Calculated properties

CN/Ni₂Al₃(101̄1) adlayer system with Al termination, surface cell area 1.21 nm² | optB88-vdW//rev-vdW-DF2 (remark: not checked against measurements) | E_f/adsorbate (mean) at 0.8 per nm², gas references CH₄, NH₃ and H₂ 1.48 eV | E_f/adsorbate (mean) at 4.1 per nm², gas references CH₄, NH₃ and H₂ 1.68 eV | E_f/adsorbate (mean) at 5.8 per nm², gas references CH₄, NH₃ and H₂ 1.82 eV | E_f/adsorbate (mean) at 8.3 per nm², gas references CH₄, NH₃ and H₂ 2.13 eV
bare NiAl(110), ordered monolayer of the phosphonic acid C11H25O4P (R-PO(OH)2 → RPO3H* + ½ H2, R = 11-hydroxyundecyl) | BEEF-vdW on rev-vdW-DF2 geometries (remark: not checked against measurements; a small difference, which magnifies errors) | reaction energy ΔEr per molecule inserted into the monolayer (from 3.46 to 4.33 molecules/nm², negative if downhill) -3.3 eV
monoclinic Ga₂O₃, calcium dopant on a gallium site neighboring an indium dopant on a gallium site, charge 0, spin 1/2, on the Ga site with 6 O at a mean 2.00 Å and the Ga site with 6 O at a mean 2.00 Å, about C1 symmetry, nucleus: Ga with 6 O at 1.94 to 2.08 Å, 4.39 Å from the atom with the most spin | DD-PBE0 on HSE06 geometries | CQ(⁶⁹Ga) 11.7 MHz | net spin within the atom's Voronoi cell 0.000 electrons
gaseous BrCN, name: cyanogen bromide | binary-encounter-Bethe (BEB) theory on G0W0 levels//ωB97X-D3(BJ) (remark: not checked against measurements) | electron-impact ionization rate constant (Maxwellian EEDF, Te = 2 eV) 8.7e-17 m³/s | electron-impact ionization rate constant (Maxwellian EEDF, Te = 3 eV) 9.5e-16 m³/s | electron-impact ionization rate constant (Maxwellian EEDF, Te = 5 eV) 7.5e-15 m³/s | electron-impact ionization rate constant (Maxwellian EEDF, Te = 10 eV) 4.4e-14 m³/s
Hf(NMe2)4 adsorbed on AlN(0001), with OH on three in four of the top Al atoms and H2O on the rest, coverage 1.00 per nm², intact | r²SCAN+rVV10 (remark: the slab has an unscreened polarization field; the surface is metastable, as it has a lower form; at best metastable, as a reacted form is lower in r2SCAN+rVV10) | d_min(Hf_ads-O_surf) 2.41 angstrom | O-H(surf)···N hydrogen bond length (shortest, H···N) 1.78 angstrom | maximum change in Hf–N bond length upon adsorption 0.079 angstrom | maximum change in C–N bond length upon adsorption 0.016 angstrom
second transition state in the aqueous cleavage of the Ta-O bond of TaO(OH)₂-OTaO(OH)₂ (a cluster model of Ta₂O₅) by HF₂⁻ with NH₄⁺, 3 further explicit waters, etchant at 1 mol/L, its parts already together, a path on which the metal first binds the new group; at this point: Ta-F forms | ωB97M-V/SMD//B3LYP-D4 (remark: the vibrations don't confirm a saddle) | Ta–O(leaving group) Wiberg bond index 0.84
AlF₃/α-AlF₃(011̄2) with one AlF₃ unit added, ligand transfer F* + AlCl3 → Cl* + AlFCl2, which hands Cl to the added Al atom (originally bonded to 5 F), 1.92 nm² surface cell | RPBE//r²SCAN+rVV10 (remark: not checked against measurements) | pre-reaction adsorption energy, negative for a bound state -0.96 eV | ΔE (separated reactants → separated products) 0.09 eV | ΔE from separated reactants to adsorbed products, prior to desorption -0.52 eV | desorption energy of the volatile product 0.61 eV
bilayer of H-WSTe (S-W-Te from the bottom) in AbA CbC stacking, site order: bottom to top, uppercase = anion | LDA (remark: not checked against measurements) | valence band maximum with respect to the top-surface vacuum level -3.523 eV | EC − E_vac,top -3.293 eV
amorphous gallium-zinc oxide (1:5 Ga:Zn), Zn atom (bonded to 4 O; 3.39 Å from the defect) at interstitial H (charge -1; as H on metal; nearest metals Zn at 1.6 Å, Zn at 1.7 Å, Ga at 3.3 Å, Zn at 3.4 Å and Zn at 3.5 Å) | HSE06 on r²SCAN geometries (remark: such values missed their lab check; a learned potential made the glass; usually not the lowest form at this charge; includes a lasting rearrangement of the glass) | ⁶⁷Zn C_Q 18.3 MHz
gas-phase reaction of Hf(N(CH₃)₂)4 with SiH₂Cl₂ to form Hf(N(CH₃)₂)3(SiHCl₂) and HN(CH₃)₂ | ωB97X-D3(BJ) | TS entropy at 298 K and 1 bar relative to separated reactants (singlet pathway, step 1 of 2) -184.0 J/(mol K) | zero-point vibrational energy (ZPVE) of the transition state relative to the separated reactants for singlet step 1 of 2 0.8 kJ/mol
(101̄0) surface of β-Si₃N₄ covered with NH₂ (4.5 nm⁻²) and NH (4.5 nm⁻²), reaction N-H* + WF6 → N-WF5* + HF (first ligand exchange), 1.32 nm² supercell | transition-state theory on HSE06-D3(BJ)//r²SCAN+rVV10 with a ωB97M-V cluster correction (remark: r2SCAN+rVV10 missed its lab check on barriers; other bonds change too) | log10 of the first-order rate constant in s⁻¹ for barrier crossing from the adsorbed state at 400 °C 6.5
dissociative electron capture by gaseous GeCl₃(NSi₂H₆) to give GeCl₂(NSi₂H₆) + Cl⁻ | CCSD(T)//ωB97X-D3(BJ) (remark: not checked against measurements) | reaction threshold energy from thermochemistry at 0 K 0.42 eV